SevenNet-l3i5 (machine-learned potential) predicts that monoclinic Ba4PdAu intermetallic [C2/c, #15] has a B_0 of 36 GPa.
HSE06 gives hexagonal YTlSeTe [P-6m2, #187] an electron effective mass m* of 0.39 m₀.
HSE06+D3 predicts that the point defect Se(Br) in orthorhombic Tl2O2ClBr [Pmm2, #25] (1 in 4) has an a-axis lattice constant of 3.739 angstrom, a cell length b of 4.138 angstrom, a cell length c of 8.602 angstrom, a mean dopant-site bond length (CN = 2) of 2.703 angstrom and a relative change in volume per atom of -0.426 %.
r2SCAN+rVV10 predicts that a (100)-oriented surface of tetragonal zirconium germanide (Zr2Ge) [P4/nmm, #129] (9.8 Å film) has an electronic density of states near the Fermi level (within about 0.2 eV) of 1.077 states/eV per atom.
BLYP predicts that Y3Ge4 [Cmcm] has an electronic density of states near the Fermi level (within about 0.4 eV) of 0.347 states/eV per atom.
PBEsol predicts that orthorhombic Al5N4P [Imm2, #44] has a mean atomic volume of 12 A^3/atom.
r2SCAN+SOC gives tetragonal lanthanum gold silver germanide (LaAuAgGe2) [I-4m2, #119] (remark: doubtful: it includes the strain energy of another functional's geometry) a heat of formation of -0.6 eV/atom.
PBEsol predicts that tetragonal Hf3NbCN2 [I4mm, #107] has a wavenumber of the lowest-lying optical phonon at the Brillouin zone centre (negative if imaginary) of 132.0 cm⁻¹.
mTASK gives the point defect V(Hf)^{0} in rhombohedral Hf2IrAl3 intermetallic [R-3m, #166] (24-atom cell) an electronic density of states near the Fermi level (within about 0.4 eV) of 0.518 states/eV per atom.
PBEsol predicts that a (100)-oriented surface of orthorhombic CoTeO3 [Pnma, #62] (12.0 Å film) (remark: not the ground state) has a total magnetic moment per atom of 0.6 μB/atom.
PET-OMAD-S (machine-learned potential) gives CuAgAu2In2Al2Te8 [C2] an isotropic shear modulus μ (Hill approximation) of 16.39 GPa, a modulus of elasticity (Hill average) of 44.24 GPa, a maximum phonon frequency at Γ (simulation cell) of 312.1 cm⁻¹, a mixing energy relative to CuAuInAlTe4 and AgAuInAlTe4 in the I-4 structure of 1.694 meV atom⁻¹, an isotropic Poisson ratio (VRH) of 0.350 and an isotropic aggregate V_P of 3.341 km/s.
PBEsol gives Sn substituting for Ni (site 1 of 2) in CaNi4O8 [R-3m] (1 in 8) an electronic density of states near the Fermi level (within about 0.4 eV) of 0.504 states/eV per atom, a spin polarization near the Fermi level of 37.96 %, a total spin moment per cell of 3.767 μ_B and a highest spin moment of any atom of 1.333 μ_B.